DFT results

With DFT (r2SCAN), we obtain for Mg solute in Pd2Si (space group P-62m) (chemical potentials bounded by the elemental phases or spontaneous vacancy formation, competing compounds not considered) (remark: this method missed its lab check; this route is in doubt) an activation energy for Pd-vacancy-mediated diffusion at equilibrium under Pd-rich conditions, referenced to the most stable site of 4.66 eV and an activation energy for Pd-vacancy-mediated diffusion at equilibrium under Si-rich conditions, referenced to the most stable site of 1.68 eV.